{"formula": "gas-phase dissociative electron attachment e⁻ + Mn(MeCp)(CO) → Mn(MeCp)⁻ + CO", "xc": "CCSD(T)//ωB97X-D3(BJ)", "remark": "not checked against measurements; spin-contaminated", "thermodynamic threshold (T = 0 K) [eV]": -0.15}
{"formula": "single Al atom adsorbed on the Pt(111) surface at a biaxial tensile strain of 1.5%", "xc": "transition-state theory on r2SCAN+rVV10 with PBEsol's prefactor", "remark": "not checked against measurements; the slab's magnetism may be an artefact", "rate constant k_hop(25 °C) per path, easiest direction [s⁻¹]": 1.4e+08, "rate constant k_hop(100 °C) per path, easiest direction [s⁻¹]": 1.2e+09, "rate constant k_hop(250 °C) per path, easiest direction [s⁻¹]": 1.3e+10, "rate constant k_hop(400 °C) per path, easiest direction [s⁻¹]": 4.8e+10}
{"formula": "(-111)-oriented monoclinic HfO2 after surface hydroxylation (2.3 × 10¹⁴ terminal and 2.3 × 10¹⁴ bridging OH groups/cm²)", "case": "C atom (in C3NiO3; bonded to O and Ni, and to Hf of the surface) of the adsorbed product of the step Ni(CO)4 → Ni(CO)3* + CO, 0.76 nm⁻² coverage", "xc": "PBEsol ΔSCF on r2SCAN+rVV10 geometries", "remark": "not checked against measurements; the product may have lower forms; less sure, as electrons probably drifted into a level that the hole pulls down", "ΔEB(C 1s) referenced to gas-phase Ni(CO)4 (C bonded to O and Ni) [eV]": -1.70}
{"formula": "AlI2_ads + CuCl_ads → AlClI2_ads + Cu_ads on mixed Al/Cu-terminated η2-CuAl(001) (b < c < a)", "xc": "optB88-vdW//rev-vdW-DF2", "remark": "this method puts whole depositions too far uphill", "reaction energy for separately adsorbed reactants and products [eV]": 0.08}
{"formula": "ordered inverse spinel dizinc stannate", "sg": "P4_122", "case": "Ir at the Zn position, 4a site, CN = 6 (O), d_avg = 2.13 Å", "xc": "DD-RSH-CAM + a hydrogenic model with r2SCAN's band mass", "remark": "spin-orbit coupling matters here, and is left out; less sure for a partly filled d or f shell; the host's gap may be too wide", "(1+/0) level relative to the valence band maximum [eV]": 4.75, "(1+/0) level's depth below the conduction band minimum [eV]": 0.03}
{"formula": "rutile-structured TiO2 with 1 yttrium substituted for titanium and 1 interstitially incorporated lithium per 16 formula units", "case": "lowest-energy configuration in the search, zero-stress geometry, symmetry P1, a ≤ b along the parent rutile axes", "xc": "r2SCAN+rVV10", "remark": "this method missed its lab check; the rutile cell can't hold a distortion that may lower it; undoped rutile TiO2 comes out much too soft", "soft-mode wavenumber along a [cm-1]": 63, "wavenumber of the soft transverse optical phonon polarised along b [cm-1]": 107, "frequency of the c-polarised soft phonon [cm-1]": 102, "soft-mode share of the a-axis lattice permittivity": 0.10, "soft-mode fraction of the ionic dielectric tensor component ε_ion,bb": 0.15, "fraction of the c-axis ionic permittivity due to the soft mode": 0.17}
{"formula": "HfCpCl3 adsorbed on Si-terminated HfSi(210) (axes b < c < a)", "xc": "rev-vdW-DF2", "change in zero-point energy upon adsorption [eV]": 0.03, "Bader charge on the adsorbate (net) [e]": -0.58, "work-function difference between the surface with and without the adsorbate, one adsorbate per 1.07 nm² [eV]": -0.20, "highest harmonic wavenumber of the adsorbate [cm-1]": 3161}
{"formula": "a-InGaZnO (In:Ga:Zn = 5:1:6)", "case": "O atom (bonded to 1 Ga and 3 Zn; 2.93 Å from the defect) at an O vacancy (charge +2; the missing O was bonded to 1 In, 1 Ga and 2 Zn; nearest metals Zn at 1.9 Å, Zn at 2.2 Å, Ga at 2.4 Å, In at 2.6 Å and Zn at 3.1 Å)", "xc": "HSE06 on r2SCAN geometries", "remark": "such values missed their lab check; a learned potential made the glass", "¹⁷O quadrupole coupling constant (C_Q) [MHz]": -3.28}
{"formula": "In2O3 in the amorphous phase", "case": "H atom (of a hydroxyl; nearest O at 0.993 and 1.62 Å; its O has In at 2.23 Å (which has 5 O), In at 2.27 Å (6 O), In at 2.42 Å (6 O)) at interstitial H (charge -1; as a hydroxyl; nearest metals In at 2.6 Å, In at 2.7 Å, In at 2.7 Å, In at 2.8 Å and In at 2.9 Å)", "xc": "LAK on r2SCAN geometries", "remark": "such values missed their lab check, which had only other elements; a learned potential made the glass; it may ionize in a larger cell; metals trap two of the electrons, and in HSE06 such forms are almost never as stable as charge +1; includes a lasting rearrangement of the glass", "C_Q(²H) [MHz]": 0.205, "quadrupolar asymmetry parameter ηQ": 0.00}
{"formula": "substrate-free Hf0.5Zr0.5O2 film 6 cation layers thick, cut parallel to the (101) plane of the tetragonal P42/nmc crystal", "case": "indexed on a 3.6 × 3.6 × 5.2 Å cell, Hf and Zr in alternate planes, with 2 H2O taken up on each face, doped with 1 Si for Hf per 45 Å² cell, dopants in the second cation layer at the face with the higher vacuum level before doping", "xc": "r2SCAN on r2SCAN+rVV10 geometries", "remark": "not checked against measurements; sensitive to the arrangement of H", "dopant-induced change in the vacuum energy difference across the slab (surface with higher E_vac before doping minus the opposite surface) [eV]": -0.02}
{"formula": "HfO2/SiO2 (IL)/Si(001)", "case": "O atom (bonded to 1 Si at 1.60 Å and 1 Hf at 2.04 Å with an angle of 124°; 2.7 Å from the defect's centre; 0.5 Å into the amorphous SiO2 from the SiO2/HfO2 interface nearest the channel's upper face) at interstitial O (charge -2; 3.1 Å into the amorphous SiO2 from the SiO2/HfO2 interface nearest the channel's upper face) in a stack", "xc": "HSE06 ΔSCF", "remark": "atoms' shifts narrowly missed their lab check; one small model of the interface; includes a wider rearrangement of the stack; atoms move off their sites", "O 1s CLS vs. the average BE in the interior of the defect-free a-SiO2 layer atop the channel [eV]": -2.02}
{"formula": "MgZnO2", "sg": "Pmc21", "case": "Pb on Zn's site, an ordered alloy", "xc": "HSE06", "remark": "a further charge may be stable", "highest stable charge state [e]": 2, "lowest thermodynamically stable charge state [e]": 0.00}
{"formula": "α-cristobalite SiO2(101) with 4.9 single silanols per nm²", "case": "band of the O-H stretch of weakly hydrogen-bonded OH bonded to Hf and Si (mixed with the O-H stretch of weakly hydrogen-bonded OH bonded to Si; one mode per cell) at the reacting site after the step O-HfBr3* + H → O-HfBr2* + HBr (earlier: HfBr4 binds at O-H and loses Br as HBr), 1.6 nm² cell", "xc": "PBEsol", "remark": "the product may have lower forms", "⟨d⟩ of the stretching bonds [Å]": 0.995}
{"formula": "amorphous Ga-Zn oxide (Ga:Zn = 1:1)", "case": "Ga atom (bonded to 4 O; 4.00 Å from the defect) at an O vacancy with one H 2.8 Å away (charge -1; as H on metal; the missing O was bonded to 2 Ga and 1 Zn; the metals nearest to the vacant site are Ga at 1.5 Å, Zn at 1.9 Å, Ga at 2.1 Å, Zn at 3.3 Å and Ga at 3.4 Å)", "xc": "LAK on r2SCAN geometries", "remark": "such values missed their lab check; a learned potential made the glass; metals trap two of the electrons", "⁷¹Ga quadrupole coupling C_Q (eQV_zz/h) [MHz]": -10.1}
{"formula": "a-InGaZnO (In:Ga:Zn = 1:3:2)", "case": "Ga atom (bonded to 4 O; 3.04 Å from the defect) at an O vacancy (charge 0; the missing O was bonded to 1 In and 2 Ga; nearest metals Ga at 1.6 Å, Ga at 1.8 Å, In at 2.5 Å, Ga at 3.0 Å and Zn at 3.2 Å)", "xc": "r2SCAN", "remark": "such values missed their lab check; a learned potential made the glass", "⁷¹Ga quadrupole coupling C_Q (eQV_zz/h) [MHz]": 18.6, "quadrupolar asymmetry parameter ηQ": 0.59}
{"formula": "C-type yttrium sesquioxide", "case": "Co at the Y position, charge -2, spin 1, on the Y site with 6 O at a mean 2.28 Å, about C1 symmetry, nucleus: Y with 6 O at 2.23 to 2.36 Å, 3.27 Å from the atom with the most spin", "xc": "PBEsol on HSE06 geometries", "Voronoi spin population of the atom [electrons]": -0.022}
{"formula": "2×1-reconstructed Si(100) slab with both atoms of every dimer singly F-terminated", "case": "Ta atom (bonded to 5 Cl, and to F of the surface) of intact adsorbed TaCl5, 0.85 nm⁻² coverage", "xc": "PBEsol ΔSCF on r2SCAN+rVV10 geometries", "remark": "its lab check passed, but had no case like this; its calibration, in a metal, may not carry over; less sure, as electrons probably drifted into a level that the hole pulls down; less sure for a transition metal in a compound", "binding energy Eb of the tantalum 4f7/2 level with respect to the vacuum level of the surface without adsorbates (calibrated to one measured line) [eV]": 32.12}
{"formula": "cubic boron nitride", "sg": "F-43m", "case": "Si at the B position next to Si at the B position, charge +1, spin 1/2, about C2v symmetry, nucleus: B with 4 N at 1.53 to 1.58 Å, 2.55 Å from the atom with the most spin, mean of 2 alike", "xc": "r2SCAN on HSE06 geometries", "¹¹B quadrupolar coupling constant CQ [MHz]": -0.53, "Voronoi spin population of the atom [electrons]": 0.034}
{"formula": "one Pb atom on suspended single-layer 1H-MoTe2 with one O substituting for Te on the upper side", "xc": "r2SCAN+rVV10", "remark": "this method missed its lab check; the saddle is unconfirmed", "ETS (through-sheet penetration, free atom = 0) [eV]": 1.48, "formation energy of the pass-through transition state, referenced to bulk Pb [eV]": 4.58, "transition-state energy of through-layer migration, adatom on the pristine layer as reference [eV]": 2.61}
{"formula": "oxygen vacancy (V_O) in amorphous indium gallium zinc oxide with In:Ga:Zn = 10:1:1", "case": "177-atom cell, configuration 1", "xc": "HSE06 (relaxed in HSE06) + transition-state theory with r2SCAN prefactors", "remark": "a learned potential made the glass; not checked against measurements; the highest saddle's energy is only estimated; a lower path may be missing", "log10 diffusion coefficient (cm²/s) of the defect with charge +2 at T = 100 °C": -24.3, "log10 diffusion coefficient (cm²/s) of the defect with charge +2 at T = 200 °C": -19.2, "log10 diffusion coefficient (cm²/s) of the defect with charge +2 at T = 300 °C": -15.8, "log10 diffusion coefficient (cm²/s) of the defect with charge +2 at T = 400 °C": -13.5}
{"formula": "wurtzite GaN", "sg": "P63mc", "case": "Ca on Ga's site next to a vacancy of N, charge +1, spin 1/2, about Cs symmetry, nucleus: Ga with 4 N at 1.92 to 1.98 Å, 3.02 Å from the atom with the most spin, mean of 2 alike", "xc": "r2SCAN on HSE06 geometries", "⁶⁹Ga quadrupole coupling constant [MHz]": 12.0, "Voronoi spin population of the atom [electrons]": 0.005}
{"formula": "amorphous In-Ga mixed oxide with a molar In-to-Ga ratio of 1:5", "case": "In atom (bonded to 5 O; 3.42 Å from the defect) at an O vacancy (charge +2; the missing O was bonded to 3 Ga; nearest metals Ga at 2.2 Å, Ga at 2.3 Å, Ga at 2.3 Å, Ga at 3.4 Å and In at 3.4 Å)", "xc": "r2SCAN", "remark": "not checked against measurements; a learned potential made the glass; without the cell's charged background, about 0.2 eV higher per unit of positive charge; with the core hole its sign may differ", "In 1s BE shift (initial state only) vs. mean In BE of the defect-free film [eV]": 0.27, "In 1s binding energy shift without final-state effects, relative to the same atom in the absence of the defect [eV]": 0.18}
{"formula": "zincblende gallium monoarsenide", "sg": "F-43m", "case": "O at the As position next to Be at the Ga position, charge -1, spin 1/2, about Cs symmetry, nucleus: Ga with 3 As at 2.46 Å, with the most spin", "xc": "HSE06", "remark": "this charge is never the stable one; the isotropic part lacks core polarization", "A_iso(⁶⁹Ga) [MHz]": 1840, "Ga-69 dipolar hyperfine constant A_dip (A∥ = A_iso + 2A_dip) [MHz]": 78.8}
{"formula": "Ni3Si", "sg": "Pm-3m", "case": "randomly placed Si vacancies, 5.8 per 100 lattice sites, or 23% of the Si sites, begun with parallel moments", "xc": "r2SCAN on PBEsol geometries", "remark": "this functional tends to overestimate metals' moments", "Fermi-level DOS per atom [states/(eV atom)]": 0.64}
{"formula": "HCHO adsorbed on the Ru(0001) surface with 2.5 preadsorbed acetylacetonate ligands per nm²", "case": "1.59 nm² cell, acac: acetylacetonate", "xc": "rev-vdW-DF2", "Bader charge on the adsorbate (net) [e]": -0.66, "adsorption-induced work function change [eV]": 0.02, "highest harmonic wavenumber of the adsorbate [cm-1]": 2945}
{"formula": "4H-carborundum", "case": "Mg at the Si position next to Ge at the Si position, hk configuration on Si sites, total magnetic moment 2 μ_B for q = 0 and 1 μ_B for q = -1", "xc": "DD-r2SCAN", "remark": "the pair isn't bound at some charges; such values missed their lab check", "emission bandwidth at 0 K for electron capture by a center of charge 0 [eV]": 0.37}
{"formula": "a-InGaZnO (In:Ga:Zn = 3:1:1)", "case": "O atom (bonded to 1 In and 2 Ga; 2.55 Å from the defect) at interstitial H (charge -1; as H on metal; nearest metals In at 1.9 Å, In at 1.9 Å, Ga at 3.2 Å, Ga at 3.3 Å and Ga at 3.3 Å)", "xc": "HSE06 on r2SCAN geometries", "remark": "such values missed their lab check; a learned potential made the glass; usually not the lowest form at this charge", "¹⁷O quadrupole coupling constant (C_Q) [MHz]": 4.01}
{"formula": "antipolar Pbca Hf0.5Zr0.5O2 co-doped with 3.12% Al and 3.12% Sc on the cation sublattice and charge-compensated by 1.56% vacancies on the O sublattice", "case": "0 GPa, Hf15Zr15AlScO63 quasirandom supercell, single configuration", "xc": "r2SCAN", "remark": "not checked against measurements", "shortest pseudocubic lattice parameter [Å]": 5.020, "intermediate pseudocubic lattice parameter [Å]": 5.078, "longest pseudocubic axis [Å]": 5.232}
{"formula": "sapphire (aluminum(III) oxide)", "case": "Tc at the Al position, charge 0, spin 1, about C1 symmetry, nucleus: O with 3 Al at 1.82 to 1.96 Å and 1 Tc at 2.04 Å, 2.04 Å from the atom with the most spin", "xc": "DD-PBE0 on HSE06 geometries", "isotropic hyperfine parameter a for ¹⁷O [MHz]": -1.62, "electron–nuclear dipolar coupling constant T for ¹⁷O (A∥ = A_iso + 2T) [MHz]": -3.28, "CQ(¹⁷O) [MHz]": 2.57, "Voronoi spin population of the atom [electrons]": 0.042}
{"formula": "Cl loss from SiH3Cl* to give SiH3* and Cl* on the Si-terminated (110) facet of Mo3Si already carrying 7.4 Br adatoms per nm²", "case": "in-plane cell area 1.35 nm²", "xc": "r2SCAN+rVV10//rev-vdW-DF2", "remark": "the same calculation in rev-vdW-DF2 missed its lab check on clean surfaces' barriers; the layer rearranges into a higher form than its reference, and a lower one may exist; an adsorbed state may be short-lived", "transition-state energy relative to the separately adsorbed products [eV]": 0.16}
{"formula": "gas-phase dissociative electron attachment e⁻ + Ti(SiMe3)(OMe)3 → Ti(OMe)3 + SiMe3⁻", "xc": "r2SCAN-D4//ωB97X-D3(BJ)", "remark": "not checked against measurements", "thermodynamic threshold (T = 0 K) [eV]": 1.32}
{"formula": "AuAl2", "sg": "Fm-3m", "case": "P migration by the interstitial mechanism, at rest P takes a site of Au and pushes that atom out, under 1 bar of P2, as if the solution stayed dilute and no compound formed", "xc": "r2SCAN + harmonic transition-state theory", "remark": "not checked against measurements; the lowest interstitial has a host atom off its site, which may take a high barrier to reach; in the undisturbed crystal it would dissolve less, bind to vacancies more strongly and perhaps move faster; reaching this path from the most stable site may cost more", "log₁₀ of the permeability Φ (atoms m⁻¹ s⁻¹) at 100 °C": -7.4, "log₁₀ of the permeability Φ (atoms m⁻¹ s⁻¹) at 400 °C": 4.1, "log₁₀ of the permeability Φ (atoms m⁻¹ s⁻¹) at 800 °C": 9.6}